Calculations on Pt2Ag3 [I4/mmm] with OFR2 yield a V/N of 16.0 Å³/atom.
Calculations on Ni3RhPt2 [P3m1] with HISS (remark: doubtful) yield a V/N of 13.6 Å³/atom.
Calculations on As2SeO6 [Ccce] with GGA-PBEsol yield a V/N of 11.5 Å³/atom.
Calculations on Sr6SSe3Te2 [C2/m] with SevenNet-l3i5 (machine-learned potential) yield a V/N of 32.9 Å³/atom.